First-principles data

r2SCAN+SOC gives the Ca4Pd2Au(0001) surface (R-3m) (8.1 Å film) a surface energy of 0.53 J/m2.
DFT (r2SCAN) gives the TiPt2Zn2(001) surface (C2/m) (13.3 Å film) a surface energy of 1.37 J/m2.
HISS predicts that the (110) surface of AgIn5 (P4/mmm) (9.2 Å film) (remark: doubtful: it includes the strain energy of another functional's geometry) has a surface energy of 0.46 J/m2.
DFT (r2SCAN) predicts that the NbNiGe(010) surface (Pnma) (3.7 Å film) has a surface energy of 2.12 J/m2.
hybrid DFT (HSE06) gives the (101) surface of Ag2Al (P4/nmm) (11.1 Å film) (remark: doubtful: it includes the strain energy of another functional's geometry) a surface energy of 0.84 J/m2.
PET-OMat-S (machine-learned potential) gives the (100) surface of HfCoSi3 (Cmmm) (7.6 Å film) a surface energy of 1.68 J/m2.
DFT (PBEsol) gives the (11-20) surface of KErTe2 (R-3m) (4.4 Å film) a surface energy of 0.35 J/m2.
PET-OMat-S (machine-learned potential) predicts that the NbW3Mo2(110) surface (P4/mmm) (8.9 Å film) has a surface energy of 2.92 J/m2.
hybrid DFT (HSE06) gives the Sr2Ca2Mg(100) surface (I4/mmm) (6.2 Å film) (remark: doubtful: it includes the strain energy of another functional's geometry) a surface energy of 0.50 J/m2.
HSEsol predicts that the SrMgSn(001) surface (Pnma) (17.5 Å film) (remark: doubtful: it includes the strain energy of another functional's geometry) has a surface energy of 0.78 J/m2.
DFT (r2SCAN) predicts that the SrCo2N2(101) surface (I4/mcm) (12.1 Å film) has a surface energy of 1.26 J/m2.
PET-MAD-S 1.6 (machine-learned potential) predicts that the IrRh2(001) surface (I41/amd) (22.8 Å film) has a surface energy of 2.95 J/m2.
SOGGA gives the Hf2CSb(11-20) surface (R-3m) (6.8 Å film) (remark: doubtful: it includes the strain energy of another functional's geometry) a surface energy of 2.07 J/m2.
DFT (PBEsol) gives the Cr2InCl6(11-20) surface (P-31m) (6.2 Å film) a surface energy of 0.16 J/m2.
DFT (r2SCAN) gives the MoCr8(101) surface (I4/mmm) (5.4 Å film) a surface energy of 3.75 J/m2.
DFT (r2SCAN) gives the (010) surface of Ti4Mo (P21/m) (6.5 Å film) a surface energy of 2.11 J/m2.
AM05 gives the Ti6C3O2(110) surface (C2/m) (13.0 Å film) (remark: doubtful: it includes the strain energy of another functional's geometry) a surface energy of 2.99 J/m2.
TM predicts that the Pt5Au(110) surface (P4/mmm) (9.9 Å film) (remark: doubtful: it includes the strain energy of another functional's geometry) has a surface energy of 2.27 J/m2.
DFT (r2SCAN) gives the ordered Mn2Ga0.5Al2.5(010) surface (C2/m) (7.9 Å film) a surface energy of 1.57 J/m2.
DFT (r2SCAN) gives the Ru2Pt3(10-11) surface (R-3m) (4.7 Å film) a surface energy of 2.35 J/m2.
DFT (PBEsol) gives the MgIrGe(10-10) surface (P-62m) (5.7 Å film) a surface energy of 1.77 J/m2.
PET-OMat-S (machine-learned potential) gives the WPtNi(110) surface (I4mm) (9.6 Å film) a surface energy of 2.53 J/m2.
r2SCAN+D3(BJ)-ATM gives the Au2In(101) surface (I4/mcm) (11.4 Å film) a surface energy of 0.96 J/m2.
TM predicts that the Nb2Mo3Si10(010) surface (Fmmm) (8.0 Å film) (remark: doubtful: it includes the strain energy of another functional's geometry) has a surface energy of 2.51 J/m2.
CHGNet 0.3.0 (machine-learned potential) gives the RuCoPbO6(11-20) surface (P312) (10.1 Å film) a surface energy of 0.30 J/m2.
PBEsol+D3 gives the (11-20) surface of Rb4SSe (R-3m) (8.3 Å film) (remark: doubtful: it includes the strain energy of another functional's geometry) a surface energy of 0.42 J/m2.
PET-OMAD-S (machine-learned potential) gives the Pt7Cu4(010) surface (P-1) (13.8 Å film) a surface energy of 2.02 J/m2.
DFT-LDA predicts that the CsKCd2P2(11-20) surface (P-3m1) (6.6 Å film) (remark: doubtful: it includes the strain energy of another functional's geometry) has a surface energy of 0.56 J/m2.
hybrid DFT (HSE06) predicts that the Ti2Rh(001) surface (Cmcm) (8.7 Å film) (remark: doubtful: it includes the strain energy of another functional's geometry) has a surface energy of 2.09 J/m2.
DFT-LDA predicts that the PdF4(100) surface (Fdd2) (6.9 Å film) (remark: doubtful: it includes the strain energy of another functional's geometry) has a surface energy of 1.13 J/m2.
hybrid DFT (HSE06) predicts that the IrRhGe4(110) surface (I41/amd) (8.3 Å film) (remark: doubtful: it includes the strain energy of another functional's geometry) has a surface energy of 1.15 J/m2.
hybrid DFT (HSE06) predicts that the LuPb2(101) surface (I4/mmm) (10.9 Å film) (remark: doubtful: it includes the strain energy of another functional's geometry) has a surface energy of 0.63 J/m2.